Calculated properties

We ran a collision-limit estimate on ωB97M(2)//PBE0-D3(BJ) on the gas-phase reaction Mo(SiMe3)F5 → MoF5 + SiMe3 (remark: not checked against measurements) and found that its log10 of the upper limit to the high-pressure-limit rate constant (s⁻¹) at 200 °C is 3.0, its log10 of the upper limit to the high-pressure-limit rate constant (s⁻¹) at 300 °C is 5.9 and its log10 of the upper limit to the high-pressure-limit rate constant (s⁻¹) at 400 °C is 7.9. We ran ωB97X-D3(BJ) on gaseous Mo(CO)5(PF3)⁺ (doublet, cation of: pentacarbonyl(trifluorophosphine)molybdenum) and found that its Hirshfeld charge on Mo is 0.27 e, its Hirshfeld group charge per coordinated carbonyl is 0.11 e, its Hirshfeld charge of the trifluorophosphine ligand is 0.19 e, its unpaired spin population on molybdenum from Hirshfeld analysis is 0.69, its Hirshfeld spin population per carbonyl ligand is 0.06 and its Hirshfeld spin population on the trifluorophosphine ligand is 0.04. When initially clean NiO(100) with 2.9 nm⁻² of O replaced, each by 2 Cl (lateral cell area of 1.38 nm²) is calculated with r2SCAN+rVV10 (remark: a rebuilt layer, which a real surface needn't reach; from a provisional projection), the bond-averaged ICOHP before surface treatment for the retained back bonds to oxygen of a raised surface nickel atom binding 4 added Cl is -1.80 eV and the ⟨ICOHP⟩ of intact Ni–O back bonds after modification (lifted surface Ni carrying 4 added Cl) is -2.09 eV. When the Si-terminated NbSi2(10-12) surface with one Si atom at 1.9 Å depth replaced by Al is calculated with RPBE on rescaled rev-vdW-DF2 geometries (remark: the same calculation in rev-vdW-DF2 missed its lab check on pure metals), the formation energy of substitutional Al on the Si site (referenced to the elemental solids) is 0.57 eV and the energy of segregation from the corresponding site 4.1 Å deep to this site (negative if favorable) is 0.22 eV.